DFT results

Within r2SCAN, the (001) surface of SrPdAgGe2 (space group I-4m2) (ending in Sr over Ge) is found to have a work function of 2.4 eV. The (100) surface of Sc5RuAl4 (space group No. 123) (outermost layer RuAl4, subsurface 5 Sc) was studied in r2SCAN, where its work function equals 4.0 eV. Within r2SCAN, the (001) surface of Sr2Ir2GaGe (space group P4mm) (ending in Sr over Ge) is found to have a work function of 2.3 eV. The (101) surface of MgZr2Ag (space group No. 99) (outermost layer Zr, subsurface Zr and Mg) was studied in r2SCAN, where its work function equals 3.6 eV. The (101) surface of Sc2Mg2Ag2AuZn (space group No. 115) (outermost layer half a plane of Ag, subsurface 2 Sc) was studied in r2SCAN, where its work function equals 3.4 eV. The (001) surface of Hf2Pd (space group No. 139) (outermost layer half a plane of Pd, subsurface Hf) was studied in r2SCAN, where its work function equals 4.4 eV. The (10-11) surface of gamma-MoC (space group P-6m2) (ending in C over Mo) was studied in r2SCAN, where its work function equals 4.4 eV. In experiments on MoC (phase not stated), the work function is 3.8 eV. Within r2SCAN, the (01-12) surface of Y4RhZn2Al (space group No. 166) (outermost layer Zn, subsurface Y) is found to have a work function of 3.0 eV. The (101) surface of Ba10Bi4O3 (space group I4/mmm) (ending in half a plane of BaO over Ba, BaO and Ba) was studied in r2SCAN+rVV10, where its work function equals 2.6 eV. Within r2SCAN, the (100) surface of CaY2Cu3 (space group P4/mmm) (ending in 3 Cu over CaY2) is found to have a work function of 3.9 eV. Within r2SCAN, the (10-11) surface of Nb7Co6 μ phase (outermost layer Nb, subsurface Co) is found to have a work function of 4.3 eV. The (111) surface of Heusler Co2ZrAl (outermost layer half a plane of Co, subsurface Al) was studied in r2SCAN, where its work function equals 4.1 eV.